DFT results

As substituting for Si at the metastable form of the coincidence interface of Si-terminated NiSi2(111) with N-terminated TiN(111), one solute atom per 0.88 nm², matched at 7:12 surface cells, rotated by 10.9°, TiN strained by -2.8% and -2.8% / PBEsol (remark: the same calculation in r2SCAN missed its lab check; an idealized interface, with no sites tried inside the TiN; the clean interface may be only metastable; the fracture surfaces are metastable; the conductor would break within itself first) / Rice-Wang change in cleavage work per impurity atom (negative when embrittling), impurity left on the NiSi2 side of the cleaved interface: -1.39 eV